Simulation summary

Task: estimate the RPBE + a Boltzmann size-effect model result for B2 MgAu [Pm-3m] (Fuchs–Sondheimer p = 0, no grain-boundary scattering, averaged over orientations) (remark: not checked against measurements; its bulk resistivity comes from a calculation that missed its lab check).
Answer: thin-film resistivity at 295 K and 5 nm thickness 14.6 micro-ohm cm, thin-film resistivity at 295 K and 10 nm thickness 10.5 micro-ohm cm, thin-film resistivity at 295 K and 20 nm thickness 8.27 micro-ohm cm and thin-film resistivity at 295 K and 50 nm thickness 6.90 micro-ohm cm